First-principles data

Crystal, Symmetry, System, Theory, Result
YSbS3, P21/c, -, r²SCAN+rVV10, cell volume per atom 24.9 Å³/atom
palladium gallium arsenide Pd5GaAs, P4/mmm, (112) slab, DFT (r2SCAN), surface energy 1.29 J m⁻²